* gaseous AuMe(C2H4), name: (ethylene)(methyl)gold: PBE0-D3(BJ)//ωB97X-D3(BJ) (remark: not checked against measurements) ionization energy without geometry relaxation 8.70 eV, IP_ad 8.50 eV, adiabatic electron affinity EA_ad 0.18 eV, vertical detachment energy of the anion 1.35 eV
* gaseous GaHF2, name: difluorohydridogallium: PBE0-D3(BJ)//ωB97X-D3(BJ) ionization energy without geometry relaxation 13.00 eV
* gaseous GeMe2(tBu), name: (tert-butyl)dimethylgermanium: B2GP-PLYP-D3(BJ)//ωB97X-D3(BJ) (remark: not checked against measurements) ionization energy without geometry relaxation 7.02 eV, IP_ad 6.10 eV, E(neutral) − E(anion) with both at the neutral equilibrium geometry 0.59 eV, adiabatic electron affinity EA_ad 1.27 eV, vertical detachment energy of the anion 1.77 eV
* gaseous Sn(hmds), name: (bis(trimethylsilyl)amido)tin: r²SCAN-D4//ωB97X-D3(BJ) (remark: not checked against measurements) ionization energy without geometry relaxation 6.10 eV, IP_ad 5.74 eV, E(neutral) − E(anion) with both at the neutral equilibrium geometry 0.91 eV, adiabatic electron affinity EA_ad 1.22 eV, vertical detachment energy of the anion 1.38 eV
* gaseous Ge2, name: digermanium: CCSD(T)//ωB97X-D3(BJ) (remark: not checked against measurements) ionization energy without geometry relaxation 7.62 eV, IP_ad 7.60 eV, E(neutral) − E(anion) with both at the neutral equilibrium geometry 2.05 eV, adiabatic electron affinity EA_ad 2.05 eV, vertical detachment energy of the anion 2.13 eV
* gaseous OsCp2, name: bis(cyclopentadienyl)osmium: B2GP-PLYP-D3(BJ)//ωB97X-D3(BJ) ionization energy without geometry relaxation 7.13 eV
* gaseous AsMe2(NHMe), name: dimethyl(methylamino)arsine: ωB97M-V//ωB97X-D3(BJ) (remark: not checked against measurements) ionization energy without geometry relaxation 8.57 eV, IP_ad 7.57 eV
* gaseous SnClBr, name: bromochlorotin: B2GP-PLYP-D3(BJ)//ωB97X-D3(BJ) (remark: not checked against measurements) ionization energy without geometry relaxation 9.90 eV, IP_ad 9.71 eV, E(neutral) − E(anion) with both at the neutral equilibrium geometry 1.38 eV, adiabatic electron affinity EA_ad 1.62 eV, vertical detachment energy of the anion 1.74 eV
* gaseous CF3COMe, name: 1,1,1-trifluoroacetone: ωB97M-V//ωB97X-D3(BJ) ionization energy without geometry relaxation 10.84 eV, IP_ad 10.44 eV, adiabatic electron affinity EA_ad 0.17 eV
* gaseous MoMeCl, name: chloro(methyl)molybdenum: r²SCAN-D4//ωB97X-D3(BJ) (remark: not checked against measurements) ionization energy without geometry relaxation 8.24 eV, IP_ad 8.08 eV, E(neutral) − E(anion) with both at the neutral equilibrium geometry 0.62 eV, adiabatic electron affinity EA_ad 1.42 eV, vertical detachment energy of the anion 2.41 eV
* gaseous Ru(O)H2, name: dihydridooxoruthenium: PBE0-D3(BJ)//ωB97X-D3(BJ) (remark: not checked against measurements) ionization energy without geometry relaxation 9.38 eV, adiabatic IP (cation undergoes rearrangement) 7.94 eV, E(neutral) − E(anion) with both at the neutral equilibrium geometry 1.14 eV, adiabatic electron affinity EA_ad 1.57 eV, vertical detachment energy of the anion 1.98 eV
* gaseous Hf(NCO), name: (isocyanato)hafnium: CCSD(T)//ωB97X-D3(BJ) (remark: not checked against measurements) ionization energy without geometry relaxation 7.02 eV, IP_ad 6.78 eV, E(neutral) − E(anion) with both at the neutral equilibrium geometry 0.45 eV, adiabatic electron affinity EA_ad 0.52 eV, vertical detachment energy of the anion 0.67 eV
* gaseous GaMe2(NEtMe), name: (ethylmethylamido)dimethylgallium: ωB97M-V//ωB97X-D3(BJ) ionization energy without geometry relaxation 7.81 eV
* gaseous P(SH)2, name: bis(sulfanyl)phosphorus: B2GP-PLYP-D3(BJ)//ωB97X-D3(BJ) (remark: not checked against measurements) ionization energy without geometry relaxation 7.48 eV, IP_ad 7.34 eV, E(neutral) − E(anion) with both at the neutral equilibrium geometry 0.78 eV, adiabatic electron affinity EA_ad 1.63 eV, vertical detachment energy of the anion 2.01 eV
* gaseous RuMeF2, name: difluoro(methyl)ruthenium: ωB97M-V//ωB97X-D3(BJ) (remark: not checked against measurements) ionization energy without geometry relaxation 9.88 eV, E(neutral) − E(anion) with both at the neutral equilibrium geometry 1.77 eV, adiabatic electron affinity EA_ad 1.94 eV, vertical detachment energy of the anion 2.04 eV
* gaseous TeOF, name: fluorooxotellurium: PBE0-D3(BJ)//ωB97X-D3(BJ) (remark: not checked against measurements) ionization energy without geometry relaxation 9.59 eV, IP_ad 9.52 eV, E(neutral) − E(anion) with both at the neutral equilibrium geometry 1.69 eV, vertical detachment energy of the anion 1.97 eV